Simulation summary

Within HSE06 hybrid DFT, KErO2 (R-3m) is found to have an electronic permittivity of 3.20, a refractive index of 1.79, a birefringence of 0.117, a reflectance below the gap of 0.080 and an electronic polarisability of 6.29 Å³ per formula unit. MgTe2Zn (P-4m2) was studied in r2SCAN and r2SCAN+rVV10, where its electronic permittivity equals 6.26, its ionic permittivity equals 2.51, its refractive index equals 2.50, its birefringence equals 0.031, its reflectance below the gap equals 0.184 and its electronic polarisability equals 18.7 Å³ per formula unit. Pb2SiS4 (P21/c) was studied in HSE06 hybrid DFT, where its electronic permittivity equals 6.52, its refractive index equals 2.55, its birefringence equals 0.171, its reflectance below the gap equals 0.191 and its electronic polarisability equals 28.0 Å³ per formula unit. MoO2Cl2·H2O (Pmn2_1) was studied in HSE06 hybrid DFT, where its electronic permittivity equals 3.38, its refractive index equals 1.84, its birefringence equals 0.243, its reflectance below the gap equals 0.087 and its electronic polarisability equals 12.7 Å³ per formula unit. EuCl3 (P21/m) was studied in PBEsol+U, where its electronic permittivity equals 4.12, its ionic permittivity equals 5.00, its refractive index equals 2.03, its birefringence equals 0.100, its reflectance below the gap equals 0.116 and its electronic polarisability equals 11.6 Å³ per formula unit. Na6OSe2 (P-3m1) was studied in r2SCAN meta-GGA (remark: has imaginary modes), where its electronic permittivity equals 3.86, its refractive index equals 1.96, its birefringence equals 0.025, its reflectance below the gap equals 0.106, its electronic polarisability equals 20.9 Å³ per formula unit and its highest polar longitudinal frequency equals 439 cm-1. aluminum niobate (AlNbO4) (Pbcn) was studied in r2SCAN meta-GGA, where its electronic permittivity equals 5.02, its ionic permittivity equals 72.9, its refractive index equals 2.24, its birefringence equals 0.179, its reflectance below the gap equals 0.147 and its electronic polarisability equals 8.23 Å³ per formula unit. TbO(OH) (P21/m) was studied in HSE06 hybrid DFT, where its electronic permittivity equals 3.37, its refractive index equals 1.84, its birefringence equals 0.062, its reflectance below the gap equals 0.087 and its electronic polarisability equals 4.72 Å³ per formula unit. MgO5Te2 (Pbcn) was studied in HSE06 hybrid DFT, where its electronic permittivity equals 3.95, its refractive index equals 1.99, its birefringence equals 0.116, its reflectance below the gap equals 0.109 and its electronic polarisability equals 13.8 Å³ per formula unit. TeSe2 (C2) was studied in r2SCAN and r2SCAN+rVV10, where its electronic permittivity equals 15.9, its ionic permittivity equals 3.97, its refractive index equals 3.98, its birefringence equals 0.990, its reflectance below the gap equals 0.358 and its electronic polarisability equals 17.2 Å³ per formula unit. F6MoNaTl2 (Fm-3m) was studied in HSE06 hybrid DFT, where its electronic permittivity equals 2.85, its refractive index equals 1.69, its birefringence equals 0.000, its reflectance below the gap equals 0.065 and its electronic polarisability equals 14.5 Å³ per formula unit. CaSn4Te5 (Immm) was studied in r2SCAN and r2SCAN+rVV10, where its electronic permittivity equals 30.3, its refractive index equals 5.51, its birefringence equals 1.130, its reflectance below the gap equals 0.480, its electronic polarisability equals 69.1 Å³ per formula unit and its highest polar longitudinal frequency equals 184 cm-1. Within r2SCAN and PBEsol+U, Ca3IrO6 (P2_1/c) is found to have an electronic permittivity of 7.37, an ionic permittivity of 13.0, a refractive index of 2.72, a birefringence of 0.208, a reflectance below the gap of 0.213 and an electronic polarisability of 20.7 Å³ per formula unit. BaF6Nb (C2/m) was studied in HSE06 hybrid DFT, where its electronic permittivity equals 2.37, its refractive index equals 1.54, its birefringence equals 0.035, its reflectance below the gap equals 0.045 and its electronic polarisability equals 9.11 Å³ per formula unit. Within HSE06 hybrid DFT, Cu2MgS4Ti (I-42m) is found to have an electronic permittivity of 7.09, a refractive index of 2.66, a birefringence of 0.234, a reflectance below the gap of 0.206 and an electronic polarisability of 25.0 Å³ per formula unit. Within HSE06 hybrid DFT, AlSe2Tl (I4/mcm) is found to have an electronic permittivity of 7.48, a refractive index of 2.73, a birefringence of 0.117, a reflectance below the gap of 0.216 and an electronic polarisability of 16.9 Å³ per formula unit. B2CaO6Ti (R-3) was studied in HSE06 hybrid DFT, where its electronic permittivity equals 3.54, its refractive index equals 1.88, its birefringence equals 0.190, its reflectance below the gap equals 0.094 and its electronic polarisability equals 11.4 Å³ per formula unit. Within r2SCAN meta-GGA, potassium plumbate (K2PbO3) (Cmc2_1) is found to have an electronic permittivity of 3.43, an ionic permittivity of 5.09, a refractive index of 1.85, a birefringence of 0.275, a reflectance below the gap of 0.089 and an electronic polarisability of 11.9 Å³ per formula unit. Within HSE06 hybrid DFT, AgCrGeSe3 (Cmcm) is found to have an electronic permittivity of 12.0, a refractive index of 3.47, a birefringence of 0.355, a reflectance below the gap of 0.305 and an electronic polarisability of 24.7 Å³ per formula unit. Within r2SCAN meta-GGA, AlN2Sc (Pmc2_1) is found to have an electronic permittivity of 5.37, an ionic permittivity of 6.52, a refractive index of 2.32, a birefringence of 0.081, a reflectance below the gap of 0.158 and an electronic polarisability of 6.88 Å³ per formula unit. Within HSE06 hybrid DFT, Han blue (BaCuSi4O10) is found to have an electronic permittivity of 2.57, a refractive index of 1.60, a birefringence of 0.041, a reflectance below the gap of 0.054 and an electronic polarisability of 18.5 Å³ per formula unit. In experiments on it, the refractive index is 1.593 (at 589 nm, least principal value). Within r2SCAN meta-GGA, Mg2O8Ti3 (C2/m) is found to have an electronic permittivity of 4.60, an ionic permittivity of 34.6, a refractive index of 2.14, a birefringence of 0.376, a reflectance below the gap of 0.132 and an electronic polarisability of 18.3 Å³ per formula unit. HfLaO6Sb (P312) was studied in HSE06 hybrid DFT, where its electronic permittivity equals 3.61, its refractive index equals 1.90, its birefringence equals 0.114, its reflectance below the gap equals 0.096 and its electronic polarisability equals 14.4 Å³ per formula unit. Within HSE06 hybrid DFT, marcasite-type FeSe2 (Pnnm) is found to have an electronic permittivity of 12.1, a refractive index of 3.47, a birefringence of 0.531, a reflectance below the gap of 0.306 and an electronic polarisability of 9.27 Å³ per formula unit. russellite bismuth tungstate was studied in HSE06 hybrid DFT, where its electronic permittivity equals 5.37, its refractive index equals 2.32, its birefringence equals 0.045, its reflectance below the gap equals 0.158 and its electronic polarisability equals 17.7 Å³ per formula unit. Within HSE06 hybrid DFT, CCe2ClN3 (Cmmm) is found to have an electronic permittivity of 6.17, a refractive index of 2.48, a birefringence of 0.785, a reflectance below the gap of 0.181 and an electronic polarisability of 18.5 Å³ per formula unit. AlGaTe2 (P-6m2) was studied in r2SCAN and r2SCAN+rVV10, where its electronic permittivity equals 7.79, its ionic permittivity equals 1.56, its refractive index equals 2.79, its birefringence equals 0.393, its reflectance below the gap equals 0.223 and its electronic polarisability equals 20.4 Å³ per formula unit. (H3O)2ZrF6 (C2/c) was studied in HSE06 hybrid DFT, where its electronic permittivity equals 2.18, its refractive index equals 1.48, its birefringence equals 0.051, its reflectance below the gap equals 0.037 and its electronic polarisability equals 9.10 Å³ per formula unit. cubic F6GaKRb2 was studied in r2SCAN meta-GGA (remark: has imaginary modes), where its electronic permittivity equals 2.05, its refractive index equals 1.43, its birefringence equals 0.000, its reflectance below the gap equals 0.031, its electronic polarisability equals 10.5 Å³ per formula unit and its highest polar longitudinal frequency equals 540 cm-1. Within r2SCAN and r2SCAN+rVV10, AgAlSeTe (Cc) is found to have an electronic permittivity of 6.92, an ionic permittivity of 2.09, a refractive index of 2.63, a birefringence of 0.061, a reflectance below the gap of 0.202 and an electronic polarisability of 17.2 Å³ per formula unit. wurtz-kesterite copper zinc silicon sulfide was studied in HSE06 hybrid DFT, where its electronic permittivity equals 6.01, its refractive index equals 2.45, its birefringence equals 0.044, its reflectance below the gap equals 0.177 and its electronic polarisability equals 21.4 Å³ per formula unit. MnCr(PO4)2 (P21/m) was studied in r2SCAN+U and HSE06, where its electronic permittivity equals 3.53, its ionic permittivity equals 4.33, its refractive index equals 1.88, its birefringence equals 0.147, its reflectance below the gap equals 0.093 and its electronic polarisability equals 14.4 Å³ per formula unit.